MgGe2O5 [Pbam] | r2SCAN with independent particles and HSE06's gap | ν$_{d}$: 54.7 | polarization anisotropy of the absorption onset: 0.53 eV | ε$_{∞}$ (IPA): 3.31 | theoretical maximum solar cell efficiency for a film 500 nm thick: 0.0 % | absorption coefficient at 589 nm: 0.00 per μm